DFT results

disordered RuO2/Ru(0001) with 3.8 OH nm⁻², a stand-in for ruthenium's native oxide, bis(ethylcyclopentadienyl)ruthenium adsorbed on a full inhibitor layer of (dimethylamino)trimethylsilane (bound by SiMe3(NMe2) + H* → SiC3H9* + C2H7N; 2.5 per nm²), supercell area of 1.57 nm²; transition-state theory on rev-vdW-DF2//r2SCAN+rVV10 (remark: not checked against measurements; its electronic state is in doubt; one patch of a glass that a learned potential made; with estimated vibrations); log10 of the first-order rate constant for molecular desorption in s⁻¹ at 150 °C: 12.1
TiN (100), bare, tetrakis(dimethylamido)molybdenum adsorbed on a full inhibitor layer of aniline (bound by aniline → C6H6N* + ½ H2; 4.5 per nm²), supercell area of 1.78 nm²; transition-state theory on rev-vdW-DF2//r2SCAN+rVV10 (remark: not checked against measurements; its electronic state is in doubt; with estimated vibrations); log10 of the first-order rate constant for molecular desorption in s⁻¹ at 150 °C: 12.6
Si(100)-(2×1), with one H on each dimer atom, Si2H6 adsorbed, 1.18 nm² cell; transition-state theory on ωB97M-V//r2SCAN+rVV10 (remark: not checked against measurements); log10 of the first-order rate constant for molecular desorption in s⁻¹ at 150 °C: 11.0; log10 of the first-order rate constant for molecular desorption in s⁻¹ at 250 °C: 11.9; log10 of the first-order rate constant for molecular desorption in s⁻¹ at 350 °C: 12.5; log10 of the first-order rate constant for molecular desorption in s⁻¹ at 450 °C: 12.9
hydrogen-terminated 4H-SiC(0001) surface with one H bonded to each topmost Si, MoOCl4 adsorbed, supercell area of 0.98 nm²; transition-state theory on optB88-vdW//r2SCAN+rVV10 (remark: not checked against measurements; an electron probably moves on adsorption; on the hexagonally stacked one of this polytype's two terraces); log10 of the first-order rate constant for molecular desorption in s⁻¹ at 150 °C: 11.3; log10 of the first-order rate constant for molecular desorption in s⁻¹ at 250 °C: 12.3; log10 of the first-order rate constant for molecular desorption in s⁻¹ at 350 °C: 12.9
amorphous Al2O3 with 7.2 OH per nm², full inhibitor layer of trimethylamine (bound by NMe3 → NMe3*), 1.11 nm² cell, 0.9 molecules per nm²; transition-state theory on r2SCAN+rVV10 (remark: this method missed its lab check on layers' densities and losses; another form might fill its gaps; one patch of a glass that a learned potential made; the slab has a lower form; this layer may not form); log10 of the first-order rate constant for molecular desorption in s⁻¹ at 150 °C: 2.5; log10 of the first-order rate constant for molecular desorption in s⁻¹ at 250 °C: 5.3; log10 of the first-order rate constant for molecular desorption in s⁻¹ at 350 °C: 7.3; log10 of the first-order rate constant for molecular desorption in s⁻¹ at 450 °C: 8.6
bare W(110) surface, Mo(CO)6 adsorbed on a full inhibitor layer of benzenethiol (bound by PhSH → C6H5* + S* + ½ H2; 2.0 per nm²), less one molecule per cell,, supercell area of 1.48 nm²; transition-state theory on optB88-vdW//r2SCAN+rVV10 (remark: not checked against measurements; with estimated vibrations); log10 of the first-order rate constant for molecular desorption in s⁻¹ at 150 °C: 11.2; log10 of the first-order rate constant for molecular desorption in s⁻¹ at 250 °C: 12.9
hydroxylated (-111) surface of monoclinic ZrO2, with 4.5 bridging OH groups per nm², tricarbonyl(trimethylenemethane)ruthenium adsorbed on a full inhibitor layer of butylphosphonic acid (bound by BuPO3H2 + OH* → PC4H10O3* + H2O; 4.5 per nm²), less one molecule per cell,, supercell area of 1.33 nm²; transition-state theory on HSE06-D3(BJ)//r2SCAN+rVV10 (remark: not checked against measurements; the reference layer relaxed to a lower form; with estimated vibrations); log10 of the first-order rate constant for molecular desorption in s⁻¹ at 150 °C: 12.1
a-Si3N4 slab terminated by NH2 (4.3 nm⁻²) and NH (4.3 nm⁻²), tetrakis(dimethylamido)hafnium adsorbed on a full inhibitor layer of butanoic acid (bound by nPrCOOH + NH2* → C4H7O2* + NH3; 4.3 per nm²), less one molecule per cell,, supercell area of 1.16 nm²; transition-state theory on rev-vdW-DF2//r2SCAN+rVV10 (remark: not checked against measurements; one patch of a glass that a learned potential made; the slab has a lower form; with estimated vibrations); log10 of the first-order rate constant for molecular desorption in s⁻¹ at 150 °C: 12.5
bare Ru(0001) surface, tetrakis(dimethylamido)hafnium adsorbed on a full inhibitor layer of C6H6 (bound by C6H6 → C6H6*; 2.5 per nm²), supercell area of 1.57 nm²; transition-state theory on rev-vdW-DF2//r2SCAN+rVV10 (remark: not checked against measurements; with estimated vibrations); log10 of the first-order rate constant for molecular desorption in s⁻¹ at 150 °C: 12.1
non-crystalline SiO2 with 4.1 surface OH groups per square nanometer, bis(ethylcyclopentadienyl)ruthenium adsorbed on a full inhibitor layer of (diethylamino)trimethylsilane (bound by SiMe3(NEt2) + H* → SiC3H9* + C4H11N; 2.8 per nm²), supercell area of 1.45 nm²; transition-state theory on HSE06-D3(BJ)//r2SCAN+rVV10 (remark: not checked against measurements; one patch of a glass that a learned potential made; the slab has a lower form; with estimated vibrations); log10 of the first-order rate constant for molecular desorption in s⁻¹ at 150 °C: 11.8
bare Cu(111) surface, (cyclopentadienyl)tris(dimethylamido)hafnium adsorbed on a full inhibitor layer of acetic acid (bound by AcOH → C2H3O2* + ½ H2; 6.7 per nm²), supercell area of 1.48 nm²; transition-state theory on optB88-vdW//r2SCAN+rVV10 (remark: not checked against measurements; with estimated vibrations); log10 of the first-order rate constant for molecular desorption in s⁻¹ at 150 °C: 11.3; log10 of the first-order rate constant for molecular desorption in s⁻¹ at 250 °C: 12.8
non-crystalline HfO2 with 6.7 surface OH groups per square nanometer, HfI4 adsorbed on a full inhibitor layer of acetylacetone (enol) (bound by Hacac + OH* → C5H7O2* + H2O; 3.3 per nm²), supercell area of 1.19 nm²; transition-state theory on ωB97M-V//r2SCAN+rVV10 (remark: not checked against measurements; one patch of a glass that a learned potential made; the adsorbed precursor has a lower state, perhaps behind a barrier; with estimated vibrations); log10 of the first-order rate constant for molecular desorption in s⁻¹ at 150 °C: 11.1; log10 of the first-order rate constant for molecular desorption in s⁻¹ at 250 °C: 12.4